α-cristobalite SiO2(101) with 4.9 single silanols per nm², reaction O-H* + TiBr4 → O-TiBr3* + HBr (first ligand exchange), 1.63 nm² cell | HSE06-D3(BJ)//r2SCAN+rVV10 with a ωB97M-V cluster correction (remark: not checked against measurements) | E(pre-reaction complex) − E(surface) − E(gas-phase reactant) -0.83 eV | reaction energy with reactants and products at infinite separation -0.52 eV | ΔE (separated reactants → adsorbed products, before desorption) -0.91 eV | volatile by-product desorption energy 0.39 eV
(111) surface of silicon with every outermost atom terminated by a single hydrogen atom, etch step (*Si)3Si• + SF6(g) → (*Si)3SiF + SF5(g) (the dangling bond taking F from SF6), 1.15 nm² supercell | HSE06-D3(BJ)//r2SCAN+rVV10 (remark: not checked against measurements) | E_ads = E(surface + reactant) − E(surface) − E(reactant) -0.19 eV | ΔE_rxn with reactants and products at infinite separation -1.35 eV | energy of the adsorbed products relative to the separated reactants -1.60 eV | desorption energy E_des of the volatile product 0.25 eV